Calculations on Pb4SSe3 [Cmmm] with revPBE0 yield a calculated min. direct gap of 1.444 eV.